[HSE06 hybrid DFT] zinc-blende GaP, interstitial In diffusion, path: the lowest for long-range travel, charge +1 (remark: a rival form or path lies close; not checked against measurements): migration volume (positive if pressure raises the barrier) = -0.7 Å³, slope of the migration barrier with tensile biaxial strain in the (001) plane (minimum over orientations) = -3 meV/%, slope of the migration barrier with tensile biaxial strain in the (001) plane (maximum over orientations) = 20 meV/%, slope of the migration barrier with tensile strain under uniaxial stress along [110] (minimum over orientations) = -39 meV/%, slope of the migration barrier with tensile strain under uniaxial stress along [110] (maximum over orientations) = 50 meV/%